Compound	Method	Zr-Cl distance in the transition state (breaking bond) [Å]	Al-Cl distance in the transition state (forming bond) [Å]	Magnitude of the transition state's imaginary frequency (rigid slab) [cm-1]	Net Bader charge on the adsorbate in the transition state [e]	Zero-point correction to the forward barrier [eV]
the reaction Al(N(CH3)2)3* + ZrCpCl3* → Al(N(CH3)2)3Cl* + ZrCpCl2* on Al-terminated D023-ZrAl3(110)	rev-vdW-DF2	3.35	2.73	112	-1.74	0.01